{"compound": "LaYSn2Sb2O12", "space_group": "P31m", "system": "+1.5% biaxial strain in the (0001) plane", "method": "PET-MAD-S 1.6 (machine-learned potential)", "ΔE vs. the undeformed cell [meV/atom]": 5.378, "mean in-plane stress σ_∥ (positive = tensile) [GPa]": 4.150}
{"compound": "C2HgN2Se2", "space_group": "P21/c", "system": "-2% uniaxial strain along [010]", "method": "PET-OMAD-S+D3(BJ) (machine-learned potential)", "ΔE vs. the undeformed cell [meV/atom]": 0.389, "applied uniaxial stress (σ > 0 for tension) [GPa]": -0.342}
{"compound": "Pb4MgS3Se2", "space_group": "I4mm", "system": "+1.5% shear strain between [100] and [001]", "method": "DFT-PBEsol", "ΔE vs. the undeformed cell [meV/atom]": 0.197, "tangential stress [GPa]": 0.167}
{"compound": "Ti5C4N", "space_group": "Immm", "system": "+2.25% biaxial strain in the (010) plane", "method": "MACE-MPA-0 (machine-learned potential)", "ΔE vs. the undeformed cell [meV/atom]": 19.65, "mean in-plane stress σ_∥ (positive = tensile) [GPa]": 13.12}
{"compound": "Cd5Hg3S8", "space_group": "P3m1", "system": "+1.6% biaxial strain in the (11-20) plane, other dimensions held", "method": "PET-OMat-S+D3(BJ) (machine-learned potential)", "ΔE vs. the undeformed cell [meV/atom]": 4.954, "mean in-plane stress σ_∥ (positive = tensile) [GPa]": 1.889}
{"compound": "Cd2Hg4S3Se3", "space_group": "Cm", "system": "-2.4% biaxial strain in the (100) plane", "method": "Stillinger-Weber (force field)", "ΔE vs. the undeformed cell [meV/atom]": 8.198, "mean in-plane stress σ_∥ (positive = tensile) [GPa]": -2.090}
{"compound": "HfTiMo2O10", "space_group": "P-1", "system": "+1.6% uniaxial strain along [001]", "method": "DFT-PBEsol", "ΔE vs. the undeformed cell [meV/atom]": 2.802, "applied uniaxial stress (σ > 0 for tension) [GPa]": 3.585}
{"compound": "YAlGeO5", "space_group": "Pbam", "system": "+2.25% shear strain between [100] and [001]", "method": "DFT-PBEsol", "ΔE vs. the undeformed cell [meV/atom]": 1.783, "tangential stress [GPa]": 2.406}
{"compound": "Ti2Pd3NiGe3", "space_group": "Amm2", "system": "+3% biaxial strain in the (001) plane", "method": "SevenNet-l3i5 (machine-learned potential)", "ΔE vs. the undeformed cell [meV/atom]": 15.68, "mean in-plane stress σ_∥ (positive = tensile) [GPa]": 5.247}
{"compound": "Cs4Ag2PAs", "space_group": "Amm2", "system": "+1.6% biaxial strain in the (100) plane", "method": "PET-MAD-S 1.6 (machine-learned potential)", "ΔE vs. the undeformed cell [meV/atom]": 1.849, "mean in-plane stress σ_∥ (positive = tensile) [GPa]": 0.493}
{"compound": "InSe", "space_group": "I4/mmm", "system": "+0.5% biaxial strain in the (001) plane", "method": "PET-OMat-S (machine-learned potential)", "ΔE vs. the undeformed cell [meV/atom]": 0.360, "mean in-plane stress σ_∥ (positive = tensile) [GPa]": 0.448}
{"compound": "Mo2O2ICl7", "space_group": "P1", "system": "-1.5% biaxial strain in the (100) plane", "method": "rev-vdW-DF2", "ΔE vs. the undeformed cell [meV/atom]": 2.241, "mean in-plane stress σ_∥ (positive = tensile) [GPa]": -0.851}
{"compound": "Lu3InC", "space_group": "Pm-3m", "system": "-0.8% biaxial strain in the (110) plane", "method": "PET-OMat-S (machine-learned potential)", "ΔE vs. the undeformed cell [meV/atom]": 1.877, "mean in-plane stress σ_∥ (positive = tensile) [GPa]": -1.726}
{"compound": "Zn3CdHgSeTe4", "space_group": "Pm", "system": "+1.5% uniaxial strain along [010]", "method": "Stillinger-Weber (force field)", "ΔE vs. the undeformed cell [meV/atom]": 1.116, "applied uniaxial stress (σ > 0 for tension) [GPa]": 0.835}
{"compound": "Sc8Ru6CoRh", "space_group": "Cmmm", "system": "+1.5% uniaxial strain along [010]", "method": "PET-OMAD-S (machine-learned potential)", "ΔE vs. the undeformed cell [meV/atom]": 2.079, "applied uniaxial stress (σ > 0 for tension) [GPa]": 2.806}
{"compound": "Zr5Si4", "space_group": "R-3m", "system": "+0.75% biaxial strain in the (0001) plane", "method": "DFT-PBEsol", "remark": "doubtful", "ΔE vs. the undeformed cell [meV/atom]": 0.614}
{"compound": "In3Ga3PSb5", "space_group": "Pmm2", "system": "-2.4% biaxial strain in the (001) plane", "method": "PET-MAD-S 1.6 (machine-learned potential)", "ΔE vs. the undeformed cell [meV/atom]": 8.017, "mean in-plane stress σ_∥ (positive = tensile) [GPa]": -2.316}
{"compound": "In3BN2P2", "space_group": "P3m1", "system": "-3.6% biaxial strain in the (0001) plane", "method": "PET-OMAD-S (machine-learned potential)", "ΔE vs. the undeformed cell [meV/atom]": 25.26, "mean in-plane stress σ_∥ (positive = tensile) [GPa]": -6.830}
{"compound": "Rh5Ge", "space_group": "C2/m", "system": "+3% biaxial strain in the (001) plane, other dimensions held", "method": "MACE-MPA-0 (machine-learned potential)", "ΔE vs. the undeformed cell [meV/atom]": 39.72, "mean in-plane stress σ_∥ (positive = tensile) [GPa]": 13.51}
{"compound": "NiPt3Si8", "space_group": "Pm-3m", "system": "+1.2% biaxial strain in the (110) plane", "method": "DFT (r2SCAN)", "remark": "doubtful", "ΔE vs. the undeformed cell [meV/atom]": 1.998}
{"compound": "CuV2O6", "space_group": "P-1", "system": "-2.4% biaxial strain in the (001) plane", "method": "PET-OMat-S (machine-learned potential)", "ΔE vs. the undeformed cell [meV/atom]": 4.731, "mean in-plane stress σ_∥ (positive = tensile) [GPa]": -2.229}
{"compound": "Hf5Zn3", "space_group": "P4/mmm", "system": "-3% biaxial strain in the (001) plane", "method": "DFT (r2SCAN)", "remark": "doubtful", "ΔE vs. the undeformed cell [meV/atom]": 11.86}
{"compound": "CaMgCo4", "space_group": "F-43m", "system": "+1.5% uniaxial strain along [001], other dimensions held", "method": "PET-OMat-S (machine-learned potential)", "ΔE vs. the undeformed cell [meV/atom]": 1.290, "applied uniaxial stress (σ > 0 for tension) [GPa]": 1.849}
{"compound": "HgTa2O6", "space_group": "P42/mnm", "system": "+3% biaxial strain in the (001) plane", "method": "DFT (r2SCAN)", "ΔE vs. the undeformed cell [meV/atom]": 17.36, "mean in-plane stress σ_∥ (positive = tensile) [GPa]": 7.426}